* ZrMn2 (#139): SCAN volume 14.0 Å3/atom
* CaFe2Al3 (#123), fixed CaRu2Al3 cell: HSE lowest ω_opt(Γ) (< 0 if imaginary) 104.2 cm-1
* MgCd3Zn3Se7 (#160): GGA-PBEsol CBM effective mass 0.08 m_e
* CdB2SiO6 (#148), fixed CdB2GeO6 cell: HSE calculated smallest direct gap 5.731 eV
* Ga4Al3As3Sb4 (#160), fixed Ga4Al3P3Sb4 cell: r²SCAN (remark: without LO-TO splitting) maximum zone-center phonon frequency (no LO-TO splitting) 386 cm-1
* Ge3C5 (#1): MACE-MPA-0 (machine-learned potential) heat of formation 0.75 eV/atom
* BeZn2CdS4 (#111): GW (G0W0 from r2SCAN) calculated energy gap 3.59 eV
* Ga3AlPAs3 (Amm2): GGA-PBEsol calculated smallest direct gap 0.872 eV
* MgGa2SiN4 (#121): HSE calculated energy gap 4.21 eV
* B2 IrAl (Pm-3m), -0.75% uniaxial strain along [001]: PET-OMat-S (machine-learned potential) lowest ω_opt(Γ) (< 0 if imaginary) 279.6 cm-1
* SrMgZn2 (#38): optPBE-vdW volume 25.6 Å3/atom
* Ge4S5O3 (#1): GGA-PBEsol ⟨ε∞⟩ 5.101, direction-averaged n(0) 2.259
* TiAu2Zn (#123): GGA-PBEsol (remark: doubtful) unscreened plasma frequency along c 5.258 eV
* Rb2BaThS4 (#10): r²SCAN volume 32.3 Å3/atom
* Ba4Li3AgAs4 (#44): r²SCAN (remark: doubtful) εs 22.0
* SrTiIrGa (#216): MACE-MPA-0 (machine-learned potential) polycrystalline longitudinal elastic wave velocity vl 3.739 km/s, polycrystalline transverse sound velocity 0.922 km/s, Debye characteristic temperature from elastic data 119.3 K